First-principles data

When an interstitial Li atom paired with a Sc substitutional on Hf in monoclinic hafnium(IV) oxide (P2₁/c, No. 14) (charge +1, spin 1/2, about C1 symmetry, nucleus: Hf with 7 O at 2.03 to 2.27 Å, 2.27 Å from the atom with the most spin) is calculated with DFT-HSE06 (remark: the isotropic part lacks core polarization), the A_iso(¹⁷⁷Hf) is -11.0 MHz and the dipolar ¹⁷⁷Hf hyperfine coupling constant T (A∥ = a_iso + 2T) is -0.35 MHz.